Ca2Hf5O12 in P-1 by r²SCAN => bulk modulus B_0 158 GPa